DFT results

[r²SCAN] In1 O9 V3 in #15: net magnetization = 0.00 μ_B/atom
[r2SCANh] Al1 In5 Lu6 O18 in #8: net magnetization = 0.00 μ_B/atom
[r2SCAN+rVV10] Ge2 Se6 Si1 in #122: net magnetization = 0.00 μ_B/atom
[r²SCAN] Ag4 Al2 Y1 in #139: net magnetization = 0.00 μ_B/atom
[r²SCAN] Dy4Zr3SnO14 in R-3m (remark: 4f moments left out): net magnetization = 0.00 μ_B/atom
[r2SCAN+rVV10] RuAl3 in P42/mnm: net magnetization = 0.00 μ_B/atom
[r²SCAN] F5 Li1 Sn1 in #15: net magnetization = 0.00 μ_B/atom
[r²SCAN] N1 Ru1 Si1 Th1 in #129: net magnetization = 0.00 μ_B/atom
[r²SCAN] Cd8 P32 Pd1 Si16 Zn7 in #82: net magnetization = 0.00 μ_B/atom
[r2SCAN+rVV10] CsY3Cu2Te6 in C2/m: net magnetization = 0.00 μ_B/atom
[r²SCAN] BaPd5Si12 in C2/m: net magnetization = 0.00 μ_B/atom
[r²SCAN] RbHfTiN3 in Cmcm: net magnetization = 0.00 μ_B/atom
[HSEsol] Pb1 Sn3 Te4 in #221: net magnetization = 0.00 μ_B/atom
[r2SCAN+rVV10] vanadium monotelluride in #129: net magnetization = 0.00 μ_B/atom
[r²SCAN] Ca1 Hg5 Pd1 in #123: net magnetization = 0.00 μ_B/atom
[r²SCAN] Al8 Ca1 Fe4 in #139: net magnetization = 0.61 μ_B/atom
[r²SCAN] B1 Ni3 Sr1 in #74: net magnetization = 0.00 μ_B/atom
[r2SCAN+rVV10] Pt1 Te1 in #84: net magnetization = 0.00 μ_B/atom
[r2SCAN+rVV10] scandium monotelluride in #225: net magnetization = 0.00 μ_B/atom
[r2SCAN+rVV10] GaSiO3 in P-31m: net magnetization = 0.00 μ_B/atom
[r²SCAN] Zr2Ni4Zn3 in C2/m: net magnetization = 0.00 μ_B/atom
[r²SCAN] Mg3Ru2O7 in C2/m (remark: the magnetic order is undecided): net magnetization = 0.00 μ_B/atom
[PBE0] O48 Sc23 Tc1 Y8 in #3 (remark: the magnetic order is undecided): net magnetization = 0.03 μ_B/atom
[r²SCAN] Co2 Ti5 Zn4 in #139 (remark: the magnetic order is undecided): net magnetization = 0.00 μ_B/atom
[r²SCAN] Nb2 Si6 Ti1 in #21: net magnetization = 0.00 μ_B/atom
[r²SCAN] MnCo3Ge2 in P-3m1: net magnetization = 1.01 μ_B/atom
[r2SCAN+rVV10] Ge1 Te3 Zr3 in #160: net magnetization = 0.00 μ_B/atom
[r2SCANh] Ba2 Cu2 Hf1 S5 in #12: net magnetization = 0.00 μ_B/atom
[r²SCAN] Ru2 S3 Se1 in #4: net magnetization = 0.00 μ_B/atom
[r²SCAN] As4 Ce1 Fe4 Na1 in #65: net magnetization = 0.00 μ_B/atom
[r²SCAN] Ba2 Ge3 Zn6 in #189: net magnetization = 0.00 μ_B/atom
[optB86b-vdW] HfW2O8 in C2/m: net magnetization = 0.00 μ_B/atom